Calculated properties

compound & space group & theory & ΔE$_{mix}$ vs. P4/mmm Ag$_{6}$InSn and P4/mmm Au$_{6}$InSn [meV atom⁻¹] \\
\hline
orthorhombic Ag$_{5}$AuInSn & #24 & PBEsol & -16.04 \\